SevenNet-0 (machine-learned potential) run on PtPdBr2Cl2, free-standing 2D crystal (remark: doubtful: it relaxed to a cell whose proportions differ from the given one's by over 8%) finished: energy of mixing from PdPtCl4 and PdPtBr4 as such sheets = 1.869 meV/atom